* oxygen vacancy (V_O) close to the interface of ZnO(11-20) with amorphous Al2O3, 0.6 Å into the ZnO from interface 2, at a site bonded to 1 Al + 3 Zn: TASK (remark: one site in one model; a metastable level in HSE06; the same calculation in HSE06 missed its lab check) (+2/+1) charge transition level above the VBM of ZnO 2.02 eV, (+1/0) charge transition level above the VBM of ZnO 1.32 eV